Na3AgPdPtSe4 [Pmn21, No. 31] | r2SCAN+rVV10 | bulk modulus: 44 GPa
Mn3Pd [Pmmn, No. 59] | r²SCAN | bulk modulus: 105 GPa
CaMn4Fe3O12 [Im-3, No. 204] | r²SCAN | bulk modulus: 194 GPa
Y2Rh3AuHg2 [Pmmm, No. 47] | r2SCAN+rVV10 | bulk modulus: 139 GPa
Cu2MoO5 [I41/a, No. 88] | r2SCAN+U | bulk modulus: 102 GPa
NaLi3Sr2S4 [P4/nmm, No. 129] | r2SCAN+rVV10 | bulk modulus: 46 GPa
Ni9Sn [P-3m1, No. 164] | r²SCAN | bulk modulus: 199 GPa
SrCaZrTe4 [P2/m, No. 10] | r²SCAN | bulk modulus: 29 GPa
GaPO4 [I41, No. 80] | r²SCAN | bulk modulus: 30 GPa
InOsO4 [P21/c, No. 14] | r²SCAN | bulk modulus: 213 GPa
Sr2CaPbO [P4/mmm, No. 123] | r²SCAN | bulk modulus: 50 GPa
KFe2Sb2 [Cmmm, No. 65] | r²SCAN | bulk modulus: 28 GPa